DFT results

PET-OMat-S+D3(BJ) (machine-learned potential) run on Au3NbSe2STe (#8) finished: enthalpy of formation = -0.22 eV atom⁻¹
SOGGA11 run on Ti2Ni2Pd (C2/m) finished: enthalpy of formation = -0.43 eV atom⁻¹
HSE06 run on CrCoGe (#194) finished: enthalpy of formation = 0.02 eV atom⁻¹
PET-OMat-S (machine-learned potential) run on GaIn4As3N2 (#44) finished: enthalpy of formation = -0.06 eV atom⁻¹
HSE06 run on cobaltite (CoAsS) finished: enthalpy of formation = -0.50 eV atom⁻¹
HSE06 run on TaMo (#12) (remark: doubtful: it includes the strain energy of another functional's geometry) finished: enthalpy of formation = -0.18 eV atom⁻¹
AM05 run on SrPdPt2O6 (#65) (remark: doubtful: it includes the strain energy of another functional's geometry) finished: enthalpy of formation = -0.99 eV atom⁻¹
MACE-MPA-0 (machine-learned potential) run on ordered In0.5Ga0.5S (#11) finished: enthalpy of formation = -0.50 eV atom⁻¹
r²SCAN run on SrSn2Ge2 (#164) finished: enthalpy of formation = -0.26 eV atom⁻¹
SevenNet-0 (machine-learned potential) run on RbCdBiF6 (P312) finished: enthalpy of formation = -2.41 eV atom⁻¹
vdW-DF-cx run on CsCu2Cl2I (P21/m) finished: enthalpy of formation = -1.13 eV atom⁻¹
r²SCAN run on CuHg2BS4 (#82) finished: enthalpy of formation = -0.33 eV atom⁻¹
HSE06 run on Ru2Ir (P-6m2) finished: enthalpy of formation = -0.02 eV atom⁻¹
PET-OMat-S (machine-learned potential) run on AgCuSb2 (#38) finished: enthalpy of formation = 0.11 eV atom⁻¹
LDA run on Sc2TiGaC (#123) finished: enthalpy of formation = -0.69 eV atom⁻¹
SG4 run on V2ZnN (#194) finished: enthalpy of formation = -0.76 eV atom⁻¹